1. (001)-oriented AgPt₄ surface (space group No. 12), film 12.0 angstroms in thickness: LDA density of states within about 0.2 eV of the Fermi level 1.530 states/eV per atom